Calculated properties

HgGaAlSiAs4 (Pc, #7) by hybrid DFT (HSE06) => theoretical E_g 1.54 eV
Ni7O8 (Fm-3m) by r2SCAN+U => theoretical E_g 1.45 eV
ScSiTe3 (R-3, #148) by hybrid DFT (HSE06) => theoretical E_g 1.36 eV
zirconium(II) fluoride (P-1, #2) by DFT (r2SCAN) => theoretical E_g 0.47 eV
tetragonal barium dioxide (I4/mmm, #139) by hybrid DFT (HSE06) => theoretical E_g 3.82 eV
rhombohedral barium metatitanate (R3m, #160) by hybrid DFT (HSE06) => theoretical E_g 4.11 eV; vs experimental value: BaTiO3 (perovskite): band gap 3.2 eV (approximate, undoped)
ditantalum pentoxide (C2/c, #15) by hybrid DFT (HSE06) => theoretical E_g 3.90 eV; vs experimental value: Ta2O5 (phase not stated): band gap 4.0 eV (n-type)
SrGeN2 (P21/c, #14) by DFT (r2SCAN) => theoretical E_g 3.21 eV
La2MgGeO6 (R-3) by hybrid DFT (HSE06) => theoretical E_g 6.12 eV
disilicon carbide (P42/ncm, #138) by hybrid DFT (HSE06) => theoretical E_g 1.69 eV
PtVB5P6O26 (Pnc2) by DFT (r2SCAN) => theoretical E_g 1.01 eV
molybdic anhydride (R3m, #160) by hybrid DFT (HSE06) => theoretical E_g 3.34 eV; vs experimental value: MoO3 (Pnma): optical gap 3.1 eV (commercial sample, approximate, optical absorption edge)